{"formula": "gallium(III) nitride (GaN)", "case": "Li_i–Li_Ga center, charge 0, spin 1/2, about Cs symmetry, nucleus: Ga with 4 N at 1.94 to 1.95 Å, 4.37 Å from the atom with the most spin, mean of 2 alike", "xc": "DFT-HSE06", "remark": "the isotropic part lacks core polarization", "isotropic hyperfine parameter a(⁶⁹Ga) [MHz]": -8.65, "b(⁶⁹Ga) (axial hf term, A∥ = a + 2b) [MHz]": 0.95}
{"formula": "monoclinic gallia", "case": "Au_Ga center, charge +1, spin 1/2, on the Ga site with 6 O at a mean 2.00 Å, about C1 symmetry, nucleus: Ga with 6 O at 1.91 to 2.15 Å, 3.13 Å from the atom with the most spin", "xc": "DFT-HSE06", "remark": "the isotropic part lacks core polarization", "isotropic hyperfine parameter a(⁶⁹Ga) [MHz]": -37.1, "b(⁶⁹Ga) (axial hf term, A∥ = a + 2b) [MHz]": 0.78}